Calculated properties

According to PBEsol, the (110) facet of Pd2PtFe3 in P4/mmm (5.8 Å slab) has a density of states within about 0.2 eV of the Fermi energy of 0.927 states/eV per atom, a spin polarization near the Fermi level of -74.80 % and a largest local spin magnetic moment μ_spin of 3.315 Bohr magnetons. According to r2SCAN, the (001) surface of δ′-Ti2N in I41/amd (11.0 Å film) has a density of states within about 0.2 eV of the Fermi energy of 0.525 states/eV per atom. At the PBEsol level, the (001) surface of β-MoB in Cmcm (7.7 Å film) shows a density of states within about 0.2 eV of the Fermi energy of 0.683 states/eV per atom. According to r2SCAN, the (100) facet of RuO2 (ruthenium dioxide) in P4_2/mnm (6.7 Å slab) has a density of states within about 0.2 eV of the Fermi energy of 0.613 states/eV per atom. At the r2SCAN level, the (001) facet of eta-Sn4Au in Ccce (6.6 Å slab) shows a density of states within about 0.2 eV of the Fermi energy of 0.376 states/eV per atom. According to PBEsol, the (100) facet of Ga3Zr in I4/mmm (7.8 Å slab) has a density of states within about 0.2 eV of the Fermi energy of 0.674 states/eV per atom. At the PBE+D3(BJ) level, a free-standing 2D crystal of VHfSe4 in P2/m (2 layers thick) shows a density of states within about 0.2 eV of the Fermi energy of 0.436 states/eV per atom, a spin polarization near the Fermi level of 75.63 % and a largest local spin magnetic moment μ_spin of 1.188 Bohr magnetons. At the PBEsol level, the (10-10) facet of NbMnAs2 in P-3m1 (6.2 Å slab) shows a density of states within about 0.2 eV of the Fermi energy of 0.558 states/eV per atom, a spin polarization near the Fermi level of -21.71 % and a largest local spin magnetic moment μ_spin of 3.544 Bohr magnetons. According to PBEsol, the (110) surface of beta-SrSi2 in I41/amd (6.2 Å film) has a density of states within about 0.2 eV of the Fermi energy of 0.366 states/eV per atom. At the PBE level, the (110) facet of NbTaC2 in P4/mmm (8.9 Å slab) shows a density of states within about 0.2 eV of the Fermi energy of 0.385 states/eV per atom. According to WC, the (010) facet of Al3NiPtTi in Amm2 (7.8 Å slab) has a density of states within about 0.2 eV of the Fermi energy of 0.618 states/eV per atom. At the LDA level, the (11-20) surface of Sn2GePb in P3m1 (6.9 Å film) shows a density of states within about 0.2 eV of the Fermi energy of 0.337 states/eV per atom.